When Mg$_{2}$Cd$_{3}$S$_{4}$Te (I-4m2, tetragonal) is calculated with LDA (remark: doubtful: it includes the strain energy of another functional's geometry), the formation energy is -0.95 eV/atom.
We ran PBEsol on CoCu$_{5}$Al$_{4}$ (C2/m, monoclinic) and found that its formation energy is -0.17 eV/atom.
We ran r²SCAN on a neutral vacant P site (Vac$_{P}$) (6-fold site) in Cs$_{3}$RbAu$_{2}$P$_{2}$ (Pm, monoclinic) (32-atom cell) (remark: doubtful: the moment doesn't fit the electron count, so bands are partly filled on this k-mesh) and found that its net spin moment of the cell is 0.749 μB and its largest spin moment on one atom is 0.019 μB.
We ran PET-OMat-S (machine-learned potential) on Zr-site Hf (Hf$_{Zr}$) in ZrHg (P4/mmm, tetragonal) (1 in 16) and found that its substitution energy is 0.30 eV.
We ran r2SCAN+SOC on a (100)-oriented La$_{2}$Cu$_{2}$O$_{5}$ surface (Pbam, orthorhombic) (8.1 Å film) and found that its density of states within about 0.2 eV of the Fermi level is 0.406 states/eV per atom.
We ran HSE06 on Ga substituting for Zn in ZnSiN2 (I-42d) (1 in 10) and found that its computed widest gap near the Fermi level is 4.406 eV and its computed gap between filled and empty levels is 0.000 eV.
We ran HSE06 on a neutral Hg-on-Cd antisite (Hg$_{Cd}$) in CdHg$_{2}$ZnTe$_{4}$ (P-42m, tetragonal) (32-atom cell, from the pure elements) (remark: doubtful: it includes the strain energy of another functional's geometry) and found that its formation energy is 0.60 eV.
When a neutral H interstitial in SrRh4Ga6 (P-6m2) (33-atom cell) is calculated with r²SCAN, the density of states within about 0.4 eV of the Fermi level is 0.383 states/eV per atom.
We ran PBEsol on Sc-site W (W$_{Sc}$) in Sc$_{2}$NbSi$_{2}$ (P4/mbm, tetragonal) (1 in 12) and found that its density of states within about 0.4 eV of the Fermi level is 0.719 states/eV per atom.
We ran PBEsol on WRh (P-1) and found that its volume is 14.4 Å³/atom.
We ran HSE06 on P-site Cl (Cl$_{P}$) in SrScP (P4/nmm, tetragonal) (1 in 8) and found that its density of states within about 0.4 eV of the Fermi level is 0.547 states/eV per atom.
When a neutral Ir-on-Ru antisite (Ir$_{Ru}$) in NbMnRuIr (F-43m, cubic) (32-atom cell, from the pure elements) is calculated with PBEsol, the formation energy is -0.18 eV.
We ran HSE03 on the (100) surface of Ca2CuFeO3Se (P4/nmm) (5.7 Å film) and found that its net magnetic moment is 0.62 μB/atom.
When CsRb$_{2}$TcO$_{4}$ (I-42m, tetragonal) is calculated with HSE06, the volume is 22.2 Å³/atom.
We ran r²SCAN on Ti$_{2}$V$_{13}$W$_{12}$ (I4/mmm, tetragonal) (close pair) and found that its density of states within about 0.4 eV of the Fermi level is 1.060 states/eV per atom and its interaction energy of the pair (negative for attraction) is -0.047 eV.
We ran r2SCAN+rVV10 on a nanosheet of Pt$_{2}$SSe$_{2}$Te (P2$_{1}$, monoclinic) (2 layers) and found that its cleavage energy is 0.42 J/m2.
We ran r2SCAN+rVV10 on YNiSiN (P4/nmm, tetragonal) and found that its formation energy is -1.30 eV/atom.
We ran HSE06 on a neutral H vacancy (site 2 of 2) in Na5H4F (R-3m) (40-atom cell, from the pure elements) (remark: doubtful: it includes the strain energy of another functional's geometry) and found that its formation energy is 1.22 eV.
When Ni$_{5}$In$_{2}$Sn (Cmmm, orthorhombic) is calculated with r²SCAN, the lattice constant a is 6.573 Å, the lattice constant b is 8.236 Å, the lattice constant c is 4.132 Å, the density is 9.530 g/cm³, the mean distance to the nearest neighbour is 2.567 Å and the mean distance from In to its 12 nearest neighbours is 2.748 Å.
We ran HSE06 on Tl-site In (In$_{Tl}$) in Tl$_{2}$SnF$_{2}$Cl$_{4}$ (C2/m, monoclinic) (1 in 8) and found that its computed widest gap near the Fermi level is 3.469 eV and its computed gap between filled and empty levels is 3.469 eV.
When As substituting for P in BaPd2PSb (Fmmm) (1 in 6) is calculated with LDA (remark: doubtful: it includes the strain energy of another functional's geometry), the substitution energy is 0.07 eV.
When Ag substituting for Mg (12-fold site) in Mg2Rh (P-62m) (1 in 18) is calculated with r²SCAN, the substitution energy is 0.70 eV.
When a (010)-oriented InSn$_{5}$ surface (Cmmm, orthorhombic) (7.2 Å film) is calculated with LDA (remark: doubtful: it includes the strain energy of another functional's geometry), the surface energy is 0.64 J/m2.
We ran PBEsol on NaBeP (P4/nmm, tetragonal) (remark: without LO-TO splitting) and found that its highest zone-center phonon frequency is 592 cm-1.